Simulation summary

When a Zn atom (bonded to 4 O; 3.46 Å from the defect) at an O vacancy holding one H (charge -1; as H on metal; the missing O was bonded to 4 Zn; nearest metals Zn at 1.4 Å, Zn at 1.6 Å, Zn at 1.8 Å, Zn at 2.2 Å and Zn at 3.6 Å) in amorphous ternary oxide containing gallium and zinc in a mole ratio of 1 to 5 is calculated with r2SCAN (remark: such values missed their lab check; a learned potential made the glass; metals trap two of the electrons, and in HSE06 such forms are almost never as stable as charge +1), the ⁶⁷Zn quadrupole coupling constant (C_Q) is -15.0 MHz and the EFG asymmetry parameter η is 0.62.
When Ge on P's site at the intrinsic stacking fault on (111) in AlP (F-43m) (charge -1) is calculated with r2SCAN (VASP), the QTAIM charge of Ge in the site adjacent to the fault plane is -2.3 e, the minimum Ge–Al separation for the site nearest the fault plane is 2.390 Å, the off-site shift Δr(Ge) at the site closest to the fault is 0.00 Å, the QTAIM charge of Ge at a site remote from the fault is -2.3 e, the distance from Ge to its nearest Al neighbor in the bulk-like region far from the fault is 2.387 Å and the off-site shift Δr(Ge) at a site remote from the fault is 0.00 Å.
When the band of the bend of CH bonded to two C and Ru (mixed with the C-C stretch of CH bonded to two C and Ru; the 4th highest in wavenumber of 5 such; 2 modes per cell) at the reacting site after the step O-H* + RuCp2 → O-Ru(C5H5)* + CpH on (101) surface of α-cristobalite SiO2 with 4.9 Q³ silanols/nm² (simulation cell of 1.6 nm²) is calculated with r2SCAN+rVV10 (remark: such values missed their lab check in r2SCAN+rVV10; the product may have lower forms), the intensity-weighted harmonic frequency ΣI_iω_i/ΣI_i is 990 cm⁻¹ and the harmonic wavenumber after deuteration (H → D) is 767 cm⁻¹.
When interstitial oxygen in amorphous indium gallium zinc oxide (In:Ga:Zn = 2:3:1) (at a site where it rests at charge 0 as a peroxide ion, with O bonded to Ga at 1.91 Å, In at 2.13 Å, and O bonded to Zn at 2.05 Å, In at 2.25 Å, In at 2.62 Å, Fermi level at the conduction band minimum, against ½O2) is calculated with HSE06 (relaxed in HSE06) (remark: a learned potential made the glass; not checked against measurements, and a related check on crystals missed; one site in one model), the formation energy in charge state 0 is 1.09 eV, the formation energy in charge state -1 is 0.33 eV and the formation energy in charge state -2 is -1.07 eV.
We ran LAK on r2SCAN geometries on Si3Ge (P-4m2) with Bi on 12.5% of the Ge sites (1.5×10²¹ cm⁻³) (ordered alloy, periodic array of neutral dopants, at the undoped r2SCAN lattice, no spin-orbit coupling) (remark: not checked against measurements; the Fermi level is uncertain; the sampled k-points may miss some valleys) and found that its E_F relative to the CB edge is 0.698 eV.
When adsorbed TiCl4 on hydroxylated anatase-TiO2(001), 4.7 terminal OH/nm² (intact molecule, surface coverage 0.78 nm^-2) is calculated with RPA+rSE@PBEsol//r2SCAN+rVV10 (remark: not checked against measurements; the real surface's reconstruction is left out; a bond of the surface opens), the adsorption energy, negative when adsorption is favourable is -1.80 eV.
We ran HSE06 on r2SCAN geometries on an O atom (bonded to 1 In and 2 Zn; 3.30 Å from the defect) at interstitial H (charge -1; as H on metal; nearest metals In at 1.9 Å, Zn at 1.9 Å, In at 2.3 Å, Ga at 3.1 Å and In at 3.3 Å) in reduced-density amorphous InGaZnO4 (ρ = 4.75 g cm⁻³) (remark: such values missed their lab check; a learned potential made the glass; usually not the lowest form at this charge; includes a lasting rearrangement of the glass) and found that its ¹⁷O quadrupolar coupling constant C_Q is 4.98 MHz.
We ran LAK on r2SCAN geometries on a Ga atom (bonded to 4 O at 1.80 to 1.90 Å) in amorphous In-Ga oxide (In:Ga = 3:1) (defect-free, quenched sample 3) (remark: such values missed their lab check; a learned potential made the glass) and found that its ⁷¹Ga quadrupole coupling C_Q (eQV_zz/h) is 20.6 MHz.